trigonal TlYCdCl6 (thallium yttrium cadmium chloride) (P-31c, No. 163) was studied in r2SCAN+rVV10 shifted to the HSE06 gap, where its static refractive index n(0) equals 1.80, its ε∞ equals 3.25, its real refractive index (589 nm) equals 1.84, its Δn(λ → ∞) equals 0.007, its Δn at 589 nm equals 0.008 and its νd equals 30.
rhombohedral SmZnPO (R-3m, No. 166) was studied in r2SCAN shifted to the HSE06 gap, where its static refractive index n(0) equals 2.77, its ε∞ equals 7.66, its real refractive index (589 nm) equals 3.01, its Δn(λ → ∞) equals 0.006, its Δn at 589 nm equals 0.017 and its direct optical absorption onset E_onset at 1 μm⁻¹ equals 2.70 eV.
Within r2SCAN shifted to the HSE06 gap, orthorhombic Cs3AsO4 (Pnma, No. 62) is found to have a static refractive index n(0) of 1.68, an ε∞ of 2.81, a real refractive index (589 nm) of 1.70, a Δn(λ → ∞) of 0.003, a Δn at 589 nm of 0.003 and a νd of 49.
Within r2SCAN shifted to the HSE06 gap with spin–orbit coupling, orthorhombic Pb(HF2)2 (Fddd, No. 70) is found to have a static refractive index n(0) of 1.59, an ε∞ of 2.54, a real refractive index (589 nm) of 1.62, a Δn(λ → ∞) of 0.046, a Δn at 589 nm of 0.046 and a νd of 41.